Simulation summary

aqueous Si-F bond hydrolysis in the fluorinated SiO2 cluster model Si(OSiH3)3-F with H3PO4 assistance, 3 added explicit waters, c(etchant) = 1 mol/L, along the associative path; r²SCAN-D4/SMD//B3LYP-D4 (remark: this method missed its lab check); Gibbs free energy barrier at 25 °C (largest rise from the reactants or any preceding minimum): 62.8 kJ/mol; base-10 logarithm of the per-bond Eyring rate in s⁻¹ at 25 °C and an etchant concentration of 1 mol L⁻¹: 1.8
aqueous-phase reaction of HF with Si(OH)3-SiH3 (Si cluster model) that breaks the Si-Si bond, plus 6 explicit H2O, etchant conc. 1 M, proceeding associatively on a path other than the lowest found; ωB97M-V/SMD//B3LYP-D4 (remark: this method missed its lab check); Gibbs free energy barrier at 25 °C (largest rise from the reactants or any preceding minimum): 72.0 kJ/mol
aqueous-phase Si–N bond breaking by NH3 in silicon nitride modeled by the Si(OH)3-NHSiH3 cluster, plus 3 explicit H2O, etchant conc. 1 M, proceeding associatively on a path other than the lowest found; DLPNO-CCSD(T)/CBS//B3LYP-D4 plus ωB97M-V/SMD solvation (remark: this method missed its lab check; ωB97M-V's Si-N barriers are far below those from measured etch rates); Gibbs free energy barrier at 25 °C (largest rise from the reactants or any preceding minimum): 90.0 kJ/mol
the aqueous cleavage of the Si-N bond of Si(OH)3-NHCH3 (a cluster model of SiCN) by F⁻, 3 further explicit waters, etchant at 1 mol/L, associative path; LC-ωPBE-D3(BJ)/SMD//B3LYP-D4 (remark: this method missed its lab check; ωB97M-V's Si-N barriers are far below those from measured etch rates); Gibbs free energy barrier at 25 °C (largest rise from the reactants or any preceding minimum): 47.6 kJ/mol; base-10 logarithm of the per-bond Eyring rate in s⁻¹ at 25 °C and an etchant concentration of 1 mol L⁻¹: 4.5
reaction of the F⁻ anion with the silicon nitride model compound Si(NHSiH3)(NH2)2-NHSiH3 to break the Si–N bond under aqueous conditions, 3 added explicit waters, c(etchant) = 1 mol/L, along the associative path; ωB97M-V/C-PCM//B3LYP-D4 (remark: this method missed its lab check; ωB97M-V's Si-N barriers are far below those from measured etch rates); Gibbs free energy barrier at 25 °C (largest rise from the reactants or any preceding minimum): 81.9 kJ/mol; base-10 logarithm of the per-bond Eyring rate in s⁻¹ at 25 °C and an etchant concentration of 1 mol L⁻¹: -1.6
reaction [Al(OH)3–OSi(OH)3]⁻(aq) + H3PO4(aq) (Al–O cleavage, Al silicate cluster model), 3 additional explicit water molecules, 1 M etchant, pathway in which the metal first binds the incoming group; LC-ωPBE-D3(BJ)/SMD//B3LYP-D4 (remark: this method missed its lab check; the metal has fewer neighbors than in many solids, so may react far more easily than its film; the metal may hold too few waters; ωB97M-V's barriers on metals are below measured ones; forms with a further bridge, which can be much lower, were left out); Gibbs free energy barrier at 25 °C (largest rise from the reactants or any preceding minimum): 44.6 kJ/mol; base-10 logarithm of the per-bond Eyring rate in s⁻¹ at 25 °C and an etchant concentration of 1 mol L⁻¹: 5.0
aqueous-phase Ge-O bond scission by HF in the SiGe oxide model cluster Ge(OH)2F-OSiH3, plus 3 explicit H2O, etchant conc. 1 M, proceeding associatively on a path other than the lowest found; PBE0-D3(BJ)/SMD//B3LYP-D4 (remark: this method missed its lab check); Gibbs free energy barrier at 25 °C (largest rise from the reactants or any preceding minimum): 32.4 kJ/mol
the aqueous cleavage of the Si-O bond of Si(OSiH3)F2-OSiH3 (a cluster model of SiO2) by HF with acetic acid, 3 further explicit waters, etchant at 1 mol/L, its parts already together, an alternative to the lowest path found, associative path; LC-ωPBE-D3(BJ)/SMD//B3LYP-D4 (remark: this method missed its lab check); Gibbs free energy barrier at 25 °C (largest rise from the reactants or any preceding minimum): 45.8 kJ/mol
aqueous cleavage of the Si-O bond of Si(OH)3-OSi(OH)3 (a cluster model of SiO2) by water (helped by NH4⁺), 3 added explicit waters, c(etchant) = 1 mol/L, along the associative path; LC-ωPBE-D3(BJ)/SMD//B3LYP-D4 (remark: this method missed its lab check); Gibbs free energy barrier at 25 °C (largest rise from the reactants or any preceding minimum): 82.1 kJ/mol; base-10 logarithm of the per-bond Eyring rate in s⁻¹ at 25 °C and an etchant concentration of 1 mol L⁻¹: -1.6
water attack facilitated by H3PO4(aq) on the SiN_x model cluster Si(NH2)2F-NHSiH3 with rupture of the Si–N bond, 3 added explicit waters, c(etchant) = 1 mol/L, along the associative path; PBE0-D3(BJ)/SMD//B3LYP-D4 (remark: this method missed its lab check; probably overstates the barrier, as another protonated group would leave first; ωB97M-V's Si-N barriers are far below those from measured etch rates); Gibbs free energy barrier at 25 °C (largest rise from the reactants or any preceding minimum, including off-path minima): 95.2 kJ/mol; base-10 logarithm of the per-bond Eyring rate in s⁻¹ at 25 °C and an etchant concentration of 1 mol L⁻¹: -3.9
the aqueous cleavage of the B-O bond of [B(OH)2(OOH)-OH]⁻ by H2O2 (keeping its O-O bond), 3 further explicit waters, etchant at 1 mol/L, dissociative path; PBE0-D3(BJ)/SMD//B3LYP-D4 (remark: this method missed its lab check); Gibbs free energy barrier at 25 °C (largest rise from the reactants or any preceding minimum): 58.9 kJ/mol; base-10 logarithm of the per-bond Eyring rate in s⁻¹ at 25 °C and an etchant concentration of 1 mol L⁻¹: 2.5
Ge-Ge scission by H2O(l) (Ge model cluster: Ge(OH)3-GeH3), associative mechanism, in pure water, 3 extra water molecules treated explicitly; ωB97M-V/C-PCM//B3LYP-D4 (remark: this method missed its lab check; ωB97M-V's barriers for Ge and SiGe are far above those from measured etch rates); Gibbs free energy barrier at 25 °C (largest rise from the reactants or any preceding minimum): 162.9 kJ/mol; log10 of the pseudo-first-order Eyring rate constant per bond in s⁻¹ at 25 °C in pure water: -15.7
reaction of the F⁻ anion with the silicon nitride model compound Si(NHSiH3)2(OH)-NHSiH3 to break the Si–N bond under aqueous conditions, 3 added explicit waters, c(etchant) = 1 mol/L, along the associative path; DLPNO-CCSD(T)/CBS//B3LYP-D4 plus ωB97M-V/SMD solvation (remark: this method missed its lab check; ωB97M-V's Si-N barriers are far below those from measured etch rates); Gibbs free energy barrier at 25 °C (largest rise from the reactants or any preceding minimum): 71.2 kJ/mol; base-10 logarithm of the per-bond Eyring rate in s⁻¹ at 25 °C and an etchant concentration of 1 mol L⁻¹: 0.3
cleavage of the Si–Ge bond by aqueous OH⁻ in the SiHF2-GeH3 cluster model of SiGe, 3 added explicit waters, c(etchant) = 1 mol/L, along the associative path; LC-ωPBE-D3(BJ)/SMD//B3LYP-D4 (remark: this method missed its lab check; rough, as its top isn't a saddle; ωB97M-V's barriers for Ge and SiGe are far above those from measured etch rates); Gibbs free energy barrier at 25 °C (largest rise from the reactants or any preceding minimum): 51.2 kJ/mol; base-10 logarithm of the per-bond Eyring rate in s⁻¹ at 25 °C and an etchant concentration of 1 mol L⁻¹: 3.8
the aqueous cleavage of the Si-N bond of SiCl(OH)2-NHSiH3 (a cluster model of nitride with leftover Cl) by HF, 3 further explicit waters, etchant at 1 mol/L, associative path; ωB97M-V/C-PCM//B3LYP-D4 (remark: this method missed its lab check; ωB97M-V's Si-N barriers are far below those from measured etch rates); Gibbs free energy barrier at 25 °C (largest rise from the reactants or any preceding minimum): 50.8 kJ/mol; base-10 logarithm of the per-bond Eyring rate in s⁻¹ at 25 °C and an etchant concentration of 1 mol L⁻¹: 3.9
Si–Si oxidation by HO2⁻(aq) in silicon modeled as the SiH2(SiH3)-SiH3 cluster, 3 extra explicit H2O, [etchant] = 1 M, multistep oxidation pathway; ωB97M-V/C-PCM//B3LYP-D4 (remark: this method missed its lab check); Gibbs free energy barrier at 25 °C (largest rise from the reactants or any preceding minimum): 42.4 kJ/mol; base-10 logarithm of the per-bond Eyring rate in s⁻¹ at 25 °C and an etchant concentration of 1 mol L⁻¹: 5.4